{"formula": "ZnAu₂LaSi", "sg": "I-4m2", "xc": "r²SCAN", "Vzz(Au) [×10²¹ V/m²]": 12.5, "(Vxx − Vyy)/Vzz at the Au site": 0.73}